Computed values

## TaRu5 intermetallic (Cmmm, no. 65), in the TaNi5 lattice
r2SCAN+rVV10 results
calculated E_gap: 0.0 eV

## gold diantimonide (Pnnm, no. 58), in the PdSb2 lattice
DFT-PBEsol results
remark: without LO-TO splitting
highest-frequency Γ mode without LO–TO splitting: 197 1/cm

## LaScNi2Sn2 intermetallic (P-3m1, no. 164), at 2 GPa
HISS results
calculated E_gap: 0.0 eV

## CAS2 (P-3, no. 147)
AM05 results
average electron effective mass: 0.45 mₑ

## manganese platinum hydride MnPtH6 (R-3, no. 148)
DFT-PBEsol results
Debye temperature (elastic): 277.4 K

## indium thallium aluminum antimonide In2TlAl2Sb5 (Imm2, no. 44), at 1.5 GPa
DFT-HSE06 results
calculated E_gap: 0.6 eV

## Cs2ThBr5I (I4mm, no. 107)
DFT-PBEsol results
mean electronic dielectric constant ε∞: 3.368
static refractive index n(0) averaged over directions: 1.835
birefringence (ne − no): 0.026

## Cu2MgSiSeSTe2 (Cm, no. 8)
DFT-r2SCAN results
formation enthalpy: -0.5 eV atom⁻¹

## RuCoAl intermetallic (Cmcm, no. 63), +1.6% equibiaxial strain in (001)
PBEsol+DMFT results
largest persistent d-electron local moment in the paramagnet: 1.258 Bohr magnetons
max. d-shell μ_inst: 1.764 Bohr magnetons
effective mass enhancement: 2.881

## Au2Ag2In intermetallic (C2/m, no. 12)
DFT-PBEsol results
speed of sound (longitudinal, polycrystalline): 3.475 km/s
aggregate shear-wave velocity VS: 1.458 km/s
Debye temperature (elastic): 188.8 K

## Al2Ga2P2AsSb (Pmm2, no. 25)
DFT-HSE06 results
volume: 23 A^3/atom

## Ba4BiAsO8 (Cmmm, no. 65), uniaxial [100] strain of -0.75%
DFT-HSE06 results
calculated lowest direct bandgap: 3.226 eV
energy relative to the unstrained structure: 0.382 meV/atom
σ_uniaxial (tensile > 0): -0.997 GPa